{"compound": "rhombohedral Ir1 Ni1", "space_group": "R-3m", "system": "(10-10) surface, film thickness 4.6 Å", "method": "HSE06", "calculated bandgap [eV]": 0.00}
{"compound": "ZrTi2VN4", "space_group": "R-3m", "system": "(11-20) surface, 7.5 Å film", "method": "HISS", "calculated bandgap [eV]": 0.00}
{"compound": "tetragonal Ba4 Cl1 Sb1 Te2", "space_group": "I4/mmm", "system": "(100) surface, film thickness 13.7 Å", "method": "LDA", "calculated bandgap [eV]": 0.67}
{"compound": "trigonal Br6 Ir1 Li2", "space_group": "P-31m", "method": "rVV10", "calculated bandgap [eV]": 0.00}
{"compound": "orthorhombic O2 Pb1", "space_group": "Pnma", "lab value": "O2 Pb1 (β, P42/mnm): optical gap 1.7 eV", "method": "r2SCAN", "calculated bandgap [eV]": 0.00}
{"compound": "hexagonal In1 Mg2 Ru1", "space_group": "P6_3/mmc", "system": "(0001) surface, film thickness 16.7 Å", "method": "HSE06", "calculated bandgap [eV]": 0.00}
{"compound": "rhombohedral Al1 Ga2 O6 Sc1", "space_group": "R3", "method": "rSCAN", "calculated bandgap [eV]": 4.41}
{"compound": "monoclinic Hf1 S2 Sn1 Te2", "space_group": "P2/m", "method": "r2SCAN+rVV10", "calculated bandgap [eV]": 0.00}
{"compound": "L21 NdCu2In", "method": "PBEsol", "calculated bandgap [eV]": 0.00}
{"compound": "monoclinic In2 Mn1 Ni1 O6", "space_group": "P2_1/c", "method": "HSEsol", "calculated bandgap [eV]": 2.87}
{"compound": "trigonal Br1 H1 I1 Y1", "space_group": "P-3m1", "system": "2D slab, 3 layers thick", "method": "HSE06+D3", "calculated bandgap [eV]": 4.18}
{"compound": "tetragonal Al2 Ga1 P2 Sb1", "space_group": "I-4m2", "method": "WC", "calculated bandgap [eV]": 0.95}
{"compound": "Ge1 Rh1 Ti1", "system": "film, in (11-20) orientation,, roughly 9 angstroms thick, using the ordered phase's crystallographic axes, outermost rhodium atoms replaced by cobalt", "method": "PBEsol", "calculated bandgap [eV]": 0.00}
{"compound": "trigonal Bi1 Ga3 Sb2 Se6 Te3", "space_group": "P31m", "method": "HSE06+D3(BJ)", "calculated bandgap [eV]": 0.00}
{"compound": "orthorhombic Co5 Fe1 Zr6", "space_group": "Cmmm", "system": "(010) surface, film thickness 20.0 Å", "method": "HISS", "calculated bandgap [eV]": 0.00}
{"compound": "monoclinic Ag2 Cs3 I1", "space_group": "C2/c", "method": "HSE06", "calculated bandgap [eV]": 2.07}
{"compound": "orthorhombic Al1 Bi1 O4", "space_group": "Cmmm", "method": "HSE06", "calculated bandgap [eV]": 1.47}
{"compound": "orthorhombic Ba1 O2 Zn1", "space_group": "Pnma", "system": "(100) surface, film thickness 9.0 Å", "method": "PBEsol", "calculated bandgap [eV]": 1.35}
{"compound": "HfSnS4", "space_group": "Pmc21", "method": "r2SCAN+rVV10", "calculated bandgap [eV]": 0.62}
{"compound": "chalcopyrite AgAlSe2", "lab value": "band gap 2.55 eV (chalcopyrite)", "method": "optB86b-vdW", "calculated bandgap [eV]": 1.12}
{"compound": "monoclinic Ag2 Al1", "space_group": "C2/c", "system": "(001) surface, film thickness 11.5 Å", "method": "PBEsol", "calculated bandgap [eV]": 0.00}
{"compound": "tetragonal Cl2 I2 Mg1 Rb2", "space_group": "I4/mmm", "system": "(100) surface, film thickness 12.7 Å", "method": "HISS+SOC", "calculated bandgap [eV]": 4.40}
{"compound": "tetragonal Ga2 Pt1 Zr2", "space_group": "P4/mbm", "system": "(100) surface, film thickness 9.7 Å", "method": "HISS", "calculated bandgap [eV]": 0.00}
{"compound": "cubic In", "space_group": "P4_132", "lab value": "In (I4/mmm): band gap 0 eV (a metal, no gap)", "method": "HSE06", "calculated bandgap [eV]": 0.00}